an adlayer of CH3 on Si-terminated C49-TiSi2(021) (axes a < c < b), 1.36 nm² cell by optB88-vdW//rev-vdW-DF2 (remark: not checked against measurements; the surface itself rearranges; at best metastable in rev-vdW-DF2; may be far too high, as forms that rebuild the surface were set aside) → mean adsorption energy per adsorbate at 9.6 per nm² (negative values mean binding) -2.14 eV, mean adsorption energy per adsorbate at 11.1 per nm² (negative values mean binding) -1.94 eV, mean adsorption energy per adsorbate at 11.8 per nm² (negative values mean binding) -1.71 eV
(110) facet of CoSi2, Co/Si-terminated, with adsorbed NH3, 1.21 nm² cell by r2SCAN+rVV10//rev-vdW-DF2 (remark: not checked against measurements; at best metastable in rev-vdW-DF2; the program warned about an electronic state) → mean adsorption energy per adsorbate at 6.6 per nm² (negative values mean binding) -0.51 eV